We ran r²SCAN on an Ge atom dissolved interstitially in amorphous ZrO₂ (charge state q = 0, lowest-energy site per supercell, averaged over supercells) (remark: this method missed its lab check; a learned potential made the glass; charge or spin leaves the guest in some cells) and found that its d_min(Ge–X), X = any neighbouring atom is 1.90 Å. When the reaction CoCp(CO)2(g) + 6 O2(g) → Co(s) + 7 CO2(g) + 5/2 H2(g) is calculated with optB88-vdW//rev-vdW-DF2 (remark: this method missed its lab check, putting depositions too far uphill), the ΔE_rxn (electronic) is -25.08 eV, the ΔG at 200 °C with each gas at 1 bar is -26.43 eV, the ΔG at 300 °C with each gas at 1 bar is -26.67 eV and the ΔG at 400 °C with each gas at 1 bar is -26.91 eV. We ran r2SCAN with half a core hole on the mean spectrum of 8 random O atoms in amorphous In-Ga-Zn oxide (In:Ga:Zn = 3:2:1) (defect-free, quenched sample 1, 1 eV broadening, energy scale calibrated to ZnO's measured peak) (remark: such values missed their lab check; a learned potential made the glass) and found that its O K-edge XANES onset energy at σ = 0.25 Mb is 531.40 eV, its centre of gravity of the oxygen K-edge X-ray absorption spectrum over 528–548 eV is 538.73 eV, its location of the 1st of 2 maxima in the O K-edge absorption cross-section is 533.6 eV and its energy of the 2nd of 2 peaks in the O K-edge XANES is 537.3 eV. We ran HSE06 on r2SCAN geometries on a Ga atom (bonded to 4 O; 3.98 Å from the defect) at an O vacancy (charge 0; the missing O was bonded to 1 In and 2 Ga; nearest metals Ga at 1.8 Å, In at 1.8 Å, Ga at 2.6 Å, Ga at 3.3 Å and Ga at 3.3 Å) in a-InGaZnO (In:Ga:Zn = 1:4:1) (remark: such values missed their lab check; a learned potential made the glass) and found that its NQCC C_Q for Ga-71 is 19.7 MHz. We ran LAK on r2SCAN geometries on an O atom (bonded to 3 In at 2.06 to 2.09 Å) in In₂O₃ (amorphous) (defect-free, melt-quenched sample 6) (remark: such values missed their lab check; a learned potential made the glass) and found that its oxygen-17 quadrupolar coupling C_Q is 5.21 MHz. We ran PBEsol on r2SCAN geometries on dissolved Au in Re (P63/mmc) (remark: the same calculation in r2SCAN missed its lab check on differences between solutes) and found that its equilibrium E_a for diffusion via vacancies, from the ground-state site is 5.15 eV. We ran RPBE on 2-atom Mg nanocluster on adsorbate-free beta-Mo₂N(001) (lowest-energy isomer identified, without surface reaction) (remark: the same calculation in r2SCAN+rVV10 missed its lab check) and found that its energy per atom to break the cluster up completely into isolated adatoms on the surface is 0.15 eV, its dissociation energy for loss of one atom as an isolated adatom is 0.31 eV, its E_f/atom, referenced to the bulk metal is 0.03 eV and its mean adsorption energy per atom relative to free atoms (positive = exothermic) is 1.31 eV. When the band of the rock of CH3 bonded to Si (the highest in wavenumber of 3 such; 3 modes per cell) at the reacting site before the step O-SiMe3* + AlMe3 → O-AlMe2* + SiMe4 (earlier: SiMe3(NMe2) binds at O-H and loses NMe2 as HNMe2) on α-cristobalite SiO2(101) with 4.9 single silanols per nm² (1.6 nm² cell) is calculated with r2SCAN+rVV10, the assigned motion's contribution to the vibrational band is 68 %. When the reactant complex of the gas-phase abstraction Ta(CH3)3Cl2 + Br → Ta(CH2)(CH3)2Cl2 + HBr (doublet) is calculated with PW6B95-D3(BJ)//ωB97X-D3(BJ) (remark: not checked against measurements), the enthalpy minus the summed enthalpies of the isolated reactants, all at 298 K is -11.7 kJ/mol. We ran HSE on a vacancy of O next to a vacancy of Y in cubic Y2O3 (Ia-3) (charge 0, spin 1/2, on the Y site with 6 O at a mean 2.28 Å, about C1 symmetry, nucleus: O with 3 Y at 2.28 to 2.39 Å, with the most spin) (remark: this charge is never the stable one) and found that its smallest-magnitude principal value of the ¹⁷O hyperfine tensor is 84.6 MHz, its ¹⁷O principal hyperfine coupling constant (middle by magnitude) is 86.0 MHz, its ¹⁷O principal hyperfine coupling constant (largest in magnitude) is -298 MHz and its core spin-polarisation contribution to A_iso(¹⁷O) is 109 MHz. We ran HSE on the Mg_{Al}–Ca_{Al} center in aluminum nitride (charge -1, spin 1/2, about Cs symmetry, nucleus: Ca with 5 N at 2.18 to 2.89 Å, part of the defect, 2.19 Å from the atom with the most spin) and found that its ⁴³Ca nuclear quadrupole coupling constant is -3.13 MHz, its η is 0.64, its integrated spin magnetization in the atom's Voronoi volume is 0.049 electrons, its integrated s spin density inside the atomic PAW sphere is 0.006 electrons, its site-projected net spin of p character (PAW sphere) is 0.014 electrons and its atomic d spin population ρ_d (PAW sphere) is 0.033 electrons. We ran PBEsol on HSE06 geometries on the Hᵢ–Y_{Zr} center in HZO (Pc) (polar orthorhombic phase, Hf and Zr in alternate (001) planes, charge +1, spin 1/2, about C1 symmetry, nucleus: Y with 8 O at 2.14 to 3.02 Å and 1 H at 2.74 Å, part of the defect, 2.4 Å from the atom with the most spin) (remark: a lower, rearranged state exists; the isotropic part lacks core polarization) and found that its A_iso(⁸⁹Y) is 0.85 MHz and its ⁸⁹Y dipolar hyperfine coupling constant T (A∥ = A_iso + 2T) is -0.54 MHz. When the Hᵢ–F_{O} center in ferroelectric orthorhombic hafnium oxide (charge -1, spin 1/2, on the O site with 3 Hf at a mean 2.10 Å, about C1 symmetry, nucleus: O with 4 Hf at 2.10 to 2.24 Å, 3.93 Å from the atom with the most spin) is calculated with r2SCAN on HSE06 geometries (remark: this charge is never the stable one; the electron may be partly the host's own; in a test radical the isotropic part was over 25% off the all-electron value), the isotropic part of the ¹⁷O hyperfine tensor is -15.2 MHz and the axial component of the ¹⁷O hyperfine tensor, (A∥ − A_iso)/2 is -3.85 MHz. When the Pd_{C} defect in 4H-silicon carbide (4H polytype, hexagonal C site, neutral charge state, defect concentration 1 × 10²⁰ cm⁻³, T = 300 K, within the RTA) is calculated with r2SCAN + T-matrix and Boltzmann transport (remark: this method missed its lab check), the frequency below which phonons carry 50% of the heat is 2.4 THz and the MFP at the 50% point of the phonon thermal conductivity accumulation function is 840 nm. When HCO adsorbed on Mo(321) precovered with 3.0 (CH3)3CN per nm² (1.67 nm² cell) is calculated with RPBE//rev-vdW-DF2 (remark: the same calculation in rev-vdW-DF2 missed its lab check on clean surfaces; the layer has a lower arrangement that the search missed; the search may have missed a lower arrangement of the layer), the formation energy w.r.t. CH₄(g) + H₂O(g) + H₂(g) is 1.21 eV. When a Ga atom (bonded to 4 O; 1.99 Å from the defect) at an O vacancy (charge +2; the missing O was bonded to 2 Ga and 1 Zn; nearest metals Ga at 1.6 Å, Ga at 2.0 Å, Zn at 2.4 Å, Ga at 3.3 Å and Zn at 3.3 Å) in a-InGaZnO (In:Ga:Zn = 1:3:6) is calculated with HSE06 on r2SCAN geometries (remark: such values missed their lab check; a learned potential made the glass; includes a lasting rearrangement of the glass), the NQCC C_Q for Ga-71 is 19.6 MHz. When Mn on Al's site in alpha-Al2O3 (R-3c) (charge 0, spin 2, about C1 symmetry, nucleus: O with 3 Al at 1.83 to 1.95 Å and 1 Mn at 1.97 Å, 1.97 Å from the atom with the most spin) is calculated with HSE, the isotropic part of the ¹⁷O hyperfine tensor is -10.5 MHz, the axial component of the ¹⁷O hyperfine tensor, (A∥ − A_iso)/2 is -1.38 MHz, the ¹⁷O NQCC is 2.23 MHz, the η is 0.60, the integrated spin magnetization in the atom's Voronoi volume is 0.072 electrons and the integrated s spin density inside the atomic PAW sphere is 0.005 electrons. When (111) cleavage through a layer of substitutional In on Cu sites in copper (Fm-3m) (In coverage 9.04 atoms nm⁻² or 1 per 2 primitive 1×1 cells, no net cell charge, cleavage through a 2.06 Å interlayer gap) is calculated with r²SCAN (remark: this method missed its lab check), the change in relaxed ideal work of fracture per In atom (energy at the new surface minus that in the bulk, negative if embrittling) is -1.24 eV and the relative change in relaxed work of separation with respect to the pure crystal is -57.0 %. When the V_{Al}–Cᵢ center in tantalum trialuminide (I4/mmm) (Al vacancy at Wyckoff 2b, D0_22 structure) is calculated with r2SCAN + defect scattering theory (remark: not checked against measurements; only the initial slope, as a whole at.% may add far less; spin-orbit coupling would change it), the Tr(Δρ_0)/(3c) (c → 0) is 37.5 μΩ cm per at.%, the dilute-limit defect resistivity per at.% for current along a is 37.0 μΩ cm per at.% and the out-of-plane (c-axis) residual resistivity per at.%, dilute limit is 38.6 μΩ cm per at.%. We ran HSE on an As vacancy near the interface of Al2O3 on As-terminated In0.5Ga0.5As(001) (9.7 Å into the In0.5Ga0.5As from interface 1, the upper As-terminated (001) face of In0.5Ga0.5As against Al2O3, at a site bonded to 2 Ga + 2 In) (remark: one site in one model; this method missed its lab check) and found that its effective Hubbard correlation energy U of the defect at charge +2 is -0.60 eV and its effective Hubbard correlation energy U of the defect at charge +1 is 1.33 eV. When magnesium grain-boundary diffusion along the CSL Σ5 (310)[001] symmetric tilt boundary in face-centred cubic aluminum is calculated with GGA-PBEsol (remark: the same calculation in r2SCAN missed its lab check), the Q = E_f + E_m along [001] (E_f = 0 if no defect must form) is 1.25 eV, the Q = E_f + E_m along [1-30] (E_f = 0 if no defect must form) is 1.38 eV, the activation energy in the easiest direction minus the bulk value is -0.08 eV and the activation energy in the easiest direction minus the bulk value, plus the segregation energy is -0.56 eV. When the band of the rock of NH2 bonded to Si (3 modes per cell) at the reacting site after the step N-H* + MoO2Cl2 → N-MoO2Cl* + HCl on fully passivated Si(100)-2×1 with one NH₂ on each dimer atom along one side of the row and one H on each along the other (in-plane cell area of 1.2 nm²) is calculated with rev-vdW-DF2 (remark: the product may have lower forms), the mean harmonic wavenumber weighted by IR intensity is 831 cm⁻¹. We ran transition-state theory on r2SCAN+rVV10 on one Xe atom in amorphous phase of GeS₂ (bottleneck of one cell, d(center–nearest atom) = 2.39 Å in the unperturbed host, guest–host d_min = 3.21 Å for Xe···S) (remark: not checked against measurements; a learned potential made the glass; the top is approximate, as no saddle converged; uncertain by an order of magnitude or more; a real film may be far more permeable) and found that its cell-specific log10 permeability (mol/(m s Pa), dilute gas, T = 25 °C) is -29.9, its cell-specific log10 permeability (mol/(m s Pa), dilute gas, T = 200 °C) is -24.1 and its cell-specific log10 permeability (mol/(m s Pa), dilute gas, T = 400 °C) is -21.2. When the H₂* → 2H* step on Rh(111) precovered with hexafluoroacetylacetonate (hfac) at 1.9 per nm² (1.57 nm² cell, hfac: hexafluoroacetylacetonate) is calculated with optB88-vdW//rev-vdW-DF2 (remark: the same calculation in rev-vdW-DF2 missed its lab check on clean surfaces' barriers), the barrier height from the adsorbed reactant to the transition state is 0.07 eV, the reverse E_a relative to isolated adsorbed products is 0.48 eV and the energy of the activated complex relative to the reactant in the gas phase is -0.30 eV.